Calculated properties

HSE06 run on diamond-cubic Ge, P_{Ge}–V_{Ge} complex, in its lowest form at each charge (remark: the spin is unsure) finished: transition level above valence band (-1/-2) = 0.45 eV, pressure coefficient of the transition level's height above the valence band (-1/-2) = -3 meV/GPa, pressure coefficient of the transition level's depth below the conduction band (-1/-2) = 53 meV/GPa
DD-r2SCAN run on wurtzite GaN (P63mc), Zn on Ga's site next to a vacancy of Ga, net spin 2 μB at charge 0 and 3 μB at charge -1, in a metastable form at charge 0 (remark: the same atoms are lower as another defect; may be a broken-symmetry spin state; the spin is unsure) finished: transition level above valence band (0/-1) = 1.39 eV, transition level below conduction band (0/-1) = 2.30 eV
HSE06 run on cubic BN (F-43m), point defect Mg_{B}, net spin 2 μB at charge +1 and 1 μB at charge 0 finished: transition level above valence band (+1/0) = 0.07 eV, transition level below conduction band (+1/0) = 5.71 eV
HSE06 on r2SCAN geometries run on an extra Ir atom in borosilicate glass with four B to 15 Si, mean over cells' lowest sites (remark: not checked against measurements; the glass is a bond-switching model; inside a band) finished: transition level above valence band (+3/+2) = -0.01 eV
r2SCAN+rVV10+SOC run on free-standing SnO monolayer with an Al adatom (remark: the same atoms are lower as another defect; such values missed their lab check) finished: transition level above valence band (0/-1) = 2.48 eV, transition level below conduction band (0/-1) = 0.93 eV, transition level relative to the vacuum level (0/-1) = -3.38 eV
DD-RSH-CAM run on zircon (ZrSiO4), point defect Au_{i} (remark: a lower state may be missing; spin-orbit coupling matters here, and is left out; the carriers may be the host's own; less sure for a partly filled d or f shell; a charge may not be stable; this method missed its lab check) finished: transition level above valence band (+4/+3) = 0.83 eV, transition level below conduction band (+4/+3) = 7.17 eV
G0W0@r2SCAN + r2SCAN relaxation energies run on A-La2O3, point defect Au_{La} (remark: spin-orbit coupling matters here, and is left out; less sure for a partly filled d or f shell; r2SCAN misplaces the host's 4f levels; the host's gap may be too narrow; not converged with the cell's size; not checked against measurements) finished: transition level above valence band (0/-2) = 2.16 eV, transition level above valence band (-2/-4) = 3.96 eV
DD-r2SCAN run on ferroelectric orthorhombic HfO2, N_{O}–Sc_{Hf} complex, in its lowest form at each charge (remark: its two charges lie on unlike sites or axes; not checked against measurements) finished: transition level above valence band (+2/+1) = 2.12 eV, pressure coefficient of the transition level's height above the valence band (+2/+1) = 6 meV/GPa, pressure coefficient of the transition level's depth below the conduction band (+2/+1) = 5 meV/GPa
DD-RSH-CAM run on tetragonal Al2SbAs (P-4m2), point defect Pb_{Al}, an ordered alloy (remark: spin-orbit coupling matters here, and is left out; this method missed its lab check) finished: transition level above valence band (+1/0) = 1.11 eV, transition level below conduction band (+1/0) = 0.32 eV
r2SCAN+rVV10 with HSE06 band edges run on 2H-MoTe2 (P63/mmc), Ni on Mo's site (remark: not converged with the cell's size; less sure for a partly filled d or f shell; a charge may not be stable; this method missed its lab check) finished: transition level above valence band (+2/+1) = 0.12 eV, transition level below conduction band (+2/+1) = 1.07 eV
HSE06 run on beta-Ga2O3, point defect P_{O}, on the 4i site with 3 Ga neighbours at a mean 1.87 Å (remark: an unsure finite-size correction; the host's gap may be too narrow; not checked against measurements) finished: transition level above valence band (+7/+5) = 0.92 eV, transition level below conduction band (+7/+5) = 3.29 eV
HSE06 run on HfSiO4 (I41/amd), Si on Hf's site next to interstitial H, in its lowest form at each charge (remark: not checked against measurements) finished: transition level above valence band (+1/-1) = 3.93 eV, pressure coefficient of the transition level's height above the valence band (+1/-1) = 45 meV/GPa, pressure coefficient of the transition level's depth below the conduction band (+1/-1) = -20 meV/GPa
HISS run on wurtzite ZnO, point defect Te_{O}, net spin 0 μB at charge +6 and 1 μB at charge +5 (remark: the same atoms are lower as another defect; it has rearranged away from the named sites; one charge is never the lowest (negative U); an unsure charge correction; this method missed its lab check) finished: transition level above valence band (+6/+5) = 1.78 eV, transition level below conduction band (+6/+5) = 1.68 eV
HSE06 run on C (Fd-3m), Mo on C's site, in its lowest form at each charge finished: transition level above valence band (0/-1) = 4.04 eV, pressure coefficient of the transition level's height above the valence band (0/-1) = 1 meV/GPa, pressure coefficient of the transition level's depth below the conduction band (0/-1) = 4 meV/GPa
HISS run on zincblende ZnTe, point defect Fe_{Zn}, net spin 4 μB at charge 0 and 3 μB at charge -1 (remark: this method missed its lab check) finished: transition level above valence band (0/-1) = 2.04 eV, transition level below conduction band (0/-1) = 0.59 eV
HSEsol run on zinc-blende AlAs (F-43m), Be on Al's site next to Be on Al's site, in its lowest form at each charge (remark: the pair may not be bound; not checked against measurements) finished: transition level above valence band (-1/-2) = 0.41 eV, pressure coefficient of the transition level's height above the valence band (-1/-2) = 1 meV/GPa, pressure coefficient of the transition level's depth below the conduction band (-1/-2) = -21 meV/GPa